AgF₂K in P6₃/mmc, no. 194
functional: r2SCAN+D3(BJ)
remark: without LO-TO splitting
top zone-centre optical mode: 359 cm-1

NaCd2GaSe3S in Cm
functional: WC
remark: doubtful: it includes the strain energy of another functional's geometry
ΔEf: -0.70 eV/atom

Cr2Ni3Pt3 in Fmmm
functional: r2SCAN
density of states N(E) averaged over approximately EF ± 0.4 eV: 1.040 states/eV per atom
spin polarization near EF: 30.48 %
maximum zone-centre vibrational frequency of the computational cell: 276.9 cm-1
maximum local spin moment: 2.976 μB
excess enthalpy over a mechanical mixture of Pm3̄m CrPt₃ and Pm3̄m CrNi₃: -43.45 meV per atom

Cu2CdGeSe3Te in Cm, -0.5% uniaxial strain along [010]
functional: r2SCANh
theoretical direct band gap: 0.677 eV

AsGaIn₂Sb₂ in I4̄m2, no. 119
functional: PBE0
volume per atom: 30.5 Å³ per atom

I₆KLaNa₂ in R3, no. 146, +1.5% equibiaxial strain in (0001)
functional: r2SCAN
static dielectric constant κ: 6.7

Al₃RhTi₂ in P3m1, no. 156
functional: rSCAN
volume per atom: 15.8 Å³ per atom

As₂F₂HfO₆ in P3̄m1, no. 164
functional: HSE06+D3
theoretical direct band gap: 5.907 eV

K₂PtS₂ in Cmc2₁, no. 36, at 3 GPa
functional: r2SCAN
lattice parameter a: 3.586 angstrom
b: 11.26 angstrom
lattice parameter c: 11.51 angstrom
mass density: 4.822 g cm⁻³
⟨dNN⟩: 2.649 angstrom
minimum first-shell distance around K: 3.025 angstrom

AgC₂Na in P4/mmm, no. 123
functional: LDA
hole effective mass mh* harmonically averaged over directions: 0.809 mₑ
GH: 24.90 GPa
aggregate Young's modulus Y (VRH): 64.27 GPa
c11: 47.32 GPa
c12: 19.89 GPa

ordered Sn₀.₄Si₀.₄Ge₀.₂ in R3m, no. 160, -0.8% axial strain in the [0001] direction
functional: HSE06
E(ε) − E(0): 0.707 meV per atom
σ (uniaxial, tension positive): -1.060 GPa

Br₂Cl₄Cs₂Se in I4/mmm, no. 139
functional: LDA
conduction-band effective mass: 0.54 mₑ